According to r2SCAN on HSE06 geometries, the Ca_Ga-Mg_Ga complex in GaN (charge 0, spin 1, about C1 symmetry, nucleus: Ga with 4 N at 1.92 to 1.96 Å, 4.02 Å from the atom with the most spin) (remark: the isotropic part lacks core polarization; in a test radical the isotropic part was over 25% off the all-electron value) has an isotropic hf interaction constant a of ⁶⁹Ga of -43.7 MHz and a ⁶⁹Ga anisotropic hyperfine parameter b (A∥ = a + 2b) of 1.16 MHz.